DFT results

1. orthorhombic Bi3TlCs4 (space group Pmm2), neutral Tl on the Bi site (site 2 of 3), 32-atom supercell, referenced to the pure elements: r²SCAN defect formation enthalpy ΔHf 1.30 eV
2. orthorhombic Cd3Mg2Te5 (space group Imm2), (100) face, slab thickness = 9.2 Å: MACE-MPA-0 (machine-learned potential) specific surface energy 0.21 J/m2
3. orthorhombic Ni3CoGeSi3 (space group Pmm2), Ag replacing Ni (10-fold site), substituted fraction x = 1/12: r²SCAN+rVV10 electronic density of states near the Fermi level (within about 0.4 eV) 0.199 states/eV per atom
4. CsCl-type CoSi (space group Pm-3m), Nb substituting for Co, 6.25% Nb: PBEsol (remark: doubtful) cell spin magnetic moment 7.509 Bohr magnetons, largest single-site spin moment (m_max) 0.718 Bohr magnetons
5. SbTe (space group P-3m1), Re substituting for Sb (site 2 of 3), 1 in 18: MACE-MPA-0 (machine-learned potential) (remark: doubtful: it includes the strain energy of another functional's geometry) energy of substitution 1.52 eV
6. tetragonal GaInCdGeN4 (space group I-4): BLYP+D3 formation energy per atom -0.33 eV atom⁻¹
7. CdClI (space group P21/m), sheet, 2 layers: HSE06+D3 ionization potential 7.07 eV
8. orthorhombic Au4TiMg (space group Cmmm): PBEsol Debye characteristic temperature from elastic data 235.8 K
9. rock-salt lead polonide, (001) face, slab thickness = 6.6 Å: HSE06 calculated E_gap 1.27 eV
10. monoclinic MoWS3Se (space group C2/m), nanosheet, 1L nanosheet: r²SCAN+rVV10 CBM effective mass 0.41 m_0
11. trigonal In4Sr2Ba3 (space group P-3m1), (10-11) face, slab thickness = 18.4 Å: optPBE-vdW electronic density of states near the Fermi level (within about 0.2 eV) 0.794 states/eV per atom
12. tetragonal VLi2F6 (space group P42/mnm), neutral Li vacancy, 36-atom supercell, referenced to the pure elements: r²SCAN+rVV10 (remark: doubtful: it includes the strain energy of another functional's geometry) defect formation enthalpy ΔHf 4.95 eV
13. orthorhombic AuNiLa2Mg4 (space group Amm2): HSE06 calculated E_gap 0.00 eV
14. monoclinic Bi2PbTe3Se (space group Pm): HSE06 (remark: doubtful: it includes the strain energy of another functional's geometry) enthalpy of mixing ΔH_mix from the R-3m end members PbBi2Te4 and PbBi2Se4 9.987 meV atom⁻¹
15. Ga4AlSb5 (space group I-4): r²SCAN (remark: doubtful: it includes the strain energy of another functional's geometry) formation energy per atom -0.23 eV atom⁻¹
16. trigonal Bi2Ca3Sb (space group P-31m), neutral Ca on the Sb site, periodic cell with 36 atoms: HSE06 calculated gap between the highest occupied and lowest unoccupied levels 0.000 eV
17. Sr3Zn8Ga3 (space group C2/m), neutral Ga vacancy (4-fold site), 28-atom cell: PBEsol electronic density of states near the Fermi level (within about 0.4 eV) 0.444 states/eV per atom
18. monoclinic Ni4MoTi3Si4 (space group Pm), neutral Ti vacancy (site 2 of 3), 24-atom supercell, referenced to the pure elements: SevenNet-l3i5 (machine-learned potential) defect formation enthalpy ΔHf 2.60 eV
19. KNaHg2Br6 (space group R-3), (11-20) surface, 3.6 Å film: EV93 electron affinity 3.17 eV
20. trigonal MoP (molybdenum phosphide) (space group P3m1), Sn replacing Mo, substituted fraction x = 1/18: HSE06 electronic density of states near the Fermi level (within about 0.4 eV) 0.327 states/eV per atom
21. orthorhombic In8AuY2 (space group Cmmm), neutral Au on the Y site, 33-atom supercell, referenced to the pure elements: MACE-MPA-0 (machine-learned potential) defect formation enthalpy ΔHf 1.74 eV
22. monoclinic ZrAg2Sr2Se5 (space group C2/m): PBEsol formation energy per atom -1.22 eV atom⁻¹
23. cubic Sc4C3 (space group I-43d): LDA (remark: doubtful: it includes the strain energy of another functional's geometry) formation energy per atom -0.57 eV atom⁻¹
24. Ti4Pd2Si3Ge (space group Amm2): r²SCAN+SOC formation energy per atom -0.77 eV atom⁻¹
25. triclinic CrMnBa2P4O14 (space group P1): N12 magnetic moment 0.41 μB/atom
26. monoclinic Zn3Cu2Sc2 (space group C2/m), (100) face, slab thickness = 12.5 Å: r²SCAN work function φ 3.47 eV
27. rhombohedral Zn2Hf3Y2 (space group R3m), Cd replacing Zn (next to 4 Hf, 4 Y and 3 Zn), substituted fraction x = 1/8: r²SCAN+D3(BJ)-ATM+SOC electronic density of states near the Fermi level (within about 0.4 eV) 0.665 states/eV per atom
28. tetragonal ZnRuBaP (space group P4/nmm), (100) face, slab thickness = 4.0 Å: r²SCAN+SOC electronic density of states near the Fermi level (within about 0.2 eV) 0.941 states/eV per atom
29. tetragonal Au4RhY5 (space group P4/mmm), (110) face, slab thickness = 7.5 Å: PET-MAD-S 1.6 (machine-learned potential) specific surface energy 1.09 J/m2
30. HfNiAl5 (space group P4/mmm), Zr substituting for Hf, 1 in 4: optB88-vdW electronic density of states near the Fermi level (within about 0.4 eV) 0.367 states/eV per atom
31. Ca3Ag2F8 (space group P2/m), (100) surface, 13.3 Å film: LDA (remark: doubtful: it includes the strain energy of another functional's geometry) specific surface energy 0.37 J/m2
32. orthorhombic AgAsS (space group Pnma): r²SCAN formation energy per atom -0.14 eV atom⁻¹